At the DFT (r2SCAN) level, diffusion of interstitial Br in WC (#187) (Br on the C site with that atom kicked out in the ground state, at the highest saddle point for 3D diffusion, where Br has 3 C and 4 W neighbors) shows a d_min(Br-C) of 2.09 angstrom, a d_min(Br-W) of 2.17 angstrom and a distance between the Br atom and the closest W site of the perfect lattice of 1.69 angstrom.